r2SCAN+rVV10 predicts that NdPd3H4 [P63/mmc] has a cell volume per atom of 11 Å3/atom.
DFT-r2SCAN gives ScGaN2 [No. 31] a cell volume per atom of 12 Å3/atom.
DFT-r2SCAN gives SrNbWO6 [P21/c] a cell volume per atom of 13 Å3/atom.
DFT-r2SCAN predicts that Sr2Pd6Cu [No. 166] has a cell volume per atom of 19 Å3/atom.
r2SCAN+rVV10 predicts that RuWO5 [No. 14] has a cell volume per atom of 11 Å3/atom.
DFT-r2SCAN predicts that Y2NbO5 [No. 19] has a cell volume per atom of 13 Å3/atom.
DFT-PBEsol gives Co2PdPtGe2 [No. 38] a cell volume per atom of 13 Å3/atom.
r2SCAN+rVV10 gives ScVWO7 [No. 12] a cell volume per atom of 13 Å3/atom.
r2SCAN+rVV10 gives CoGaHfS5 [No. 2] a cell volume per atom of 19 Å3/atom.
DFT-r2SCAN predicts that Ga2HfO5 [No. 15] has a cell volume per atom of 11 Å3/atom.
DFT-r2SCAN gives Al7Si4 [No. 147] (spin-unpolarized) a cell volume per atom of 18 Å3/atom.
DFT-r2SCAN gives LuTaRu4Sn2 [No. 141] a cell volume per atom of 16 Å3/atom.
DFT-r2SCAN gives Hf2SiN4 [No. 62] a cell volume per atom of 11 Å3/atom.
DFT-r2SCAN gives DyYbHf [No. 147] a cell volume per atom of 30 Å3/atom.
r2SCAN+U gives Cd4Zn7CoMo12O48 [No. 5] a cell volume per atom of 37 Å3/atom.
r2SCAN+U predicts that TiTa3O6 [No. 148] has a cell volume per atom of 13 Å3/atom.
DFT-r2SCAN predicts that Ag2CdGeO4 [P2/c] has a cell volume per atom of 13 Å3/atom.
DFT-r2SCAN gives Rb3Fe2GaO6 [No. 4] a cell volume per atom of 17 Å3/atom.
r2SCAN+rVV10 predicts that K2SiC23N(PF6)F6 [No. 1] has a cell volume per atom of 12 Å3/atom.
DFT-r2SCAN predicts that LiMn2Pd3 [No. 129] has a cell volume per atom of 14 Å3/atom.
DFT-r2SCAN predicts that Li2Mg2Rh2B [No. 139] has a cell volume per atom of 17 Å3/atom.
DFT-r2SCAN predicts that NiGa2ZrN4 [No. 157] has a cell volume per atom of 12 Å3/atom.
DFT-r2SCAN predicts that Hf6MnSb2 [P-62m] has a cell volume per atom of 21 Å3/atom.
DFT-r2SCAN gives Nb4Si [No. 100] a cell volume per atom of 17 Å3/atom.
DFT-r2SCAN gives Cu4TaO4 [No. 14] a cell volume per atom of 13 Å3/atom.
DFT-r2SCAN predicts that CoRuAs4 [No. 10] has a cell volume per atom of 16 Å3/atom.
DFT-r2SCAN predicts that Cs3PrN2 [No. 72] has a cell volume per atom of 30 Å3/atom.
DFT-r2SCAN gives ScW [No. 13] a cell volume per atom of 20 Å3/atom.
r2SCAN+rVV10 gives Rb3SeS2 [No. 71] a cell volume per atom of 38 Å3/atom.
DFT-r2SCAN predicts that La2Mg3N4 [No. 12] has a cell volume per atom of 16 Å3/atom.
DFT-r2SCAN predicts that Pa2GeS [I41/amd] has a cell volume per atom of 23 Å3/atom.
DFT-r2SCAN gives BaPF [No. 11] a cell volume per atom of 25 Å3/atom.